Computed values

Within r²SCAN (VASP), substitutional P on the Si site at the (3,1) single Shockley stacking fault on the (0001) plane in hexagonal silicon carbide in P6$_3$mc (4H stacking, Zhdanov indices ordered towards the Si face, total charge +1 e) is found to have a Q$_{Bader}$(P), site nearest the fault plane of 2.1 e, a closest phosphorus–carbon contact at the position nearest the plane of the fault of 1.819 Å, a distance of the P atom from its nominal position when occupying the site nearest the fault plane of 0.00 Å, a phosphorus Bader net charge away from the fault (bulk-like site) of 2.1 e, a shortest nearest-neighbour distance d(P–C) at a site remote from the fault of 1.817 Å and a P off-site displacement (far from the fault plane) of 0.00 Å.